First-principles data

DFT-r2SCAN predicts that dicalcium magnesium disilicate (P-421m) has a binding energy of a hydrogen-like donor of 112.1 meV, an orbital radius of a hydrogen-like donor of 6.7 Å and a static permittivity that screens a point charge of 10.4.

r²SCANh gives Sn7RuO16 (R-3) a volume of 10.8 Å³ per atom.

DFT-r2SCAN predicts that Sr6Ca2Co5Fe3O24 (P2) has a volume of 10.9 Å³ per atom.

DFT-r2SCAN predicts that the (20-21) facet of PrPdPb (P-62m) has a surface energy of 0.96 J/m².

HSEsol gives Ba3NiO4 (R-3c) a volume of 17.8 Å³ per atom.

DFT-r2SCAN gives the (110) facet of lithium tetracyanoborate (P-43m) an ionization potential of 9.59 eV.

r²SCAN+rVV10 predicts that Ga4SnSb2Se (I-42m) has an energy of formation of -0.23 eV per atom.

DFT-r2SCAN gives the (210) surface of MoRh2 (Pnma) a surface energy of 2.79 J/m².

DFT-r2SCAN predicts that the (100) surface of La2Pd5Cu5 (Pmmm) has a surface energy of 1.45 J/m².

DFT-r2SCAN gives the (100) facet of barium hexatitanate (P-1) an ionization potential of 7.38 eV.

HSEsol gives stannite Cu2ZnSiTe4 (I-42m) a net moment of 0.00 μB per atom.

r²SCANh gives Ag12InAl11Se12S12 (P1) a volume of 23.1 Å³ per atom.

G0W0 from r²SCAN (with r²SCAN's spin-orbit coupling added) gives AlGeO3 (P-31m) a calculated least direct gap by G0W0 with spin-orbit coupling of 6.18 eV and a calculated excess of the least direct gap over the band gap by G0W0 with spin-orbit coupling of 0.00 eV.

r²SCAN+D4 gives the (0001) surface of 2H-NbS2 (P63/mmc) a surface energy of 0.16 J/m².

DFT-r2SCAN gives Co7Pt6 (R-3m) an energy of formation of -0.10 eV per atom.

r²SCAN+rVV10 predicts that Hg3BeSe4 (I-42m) has a volume of 25.4 Å³ per atom.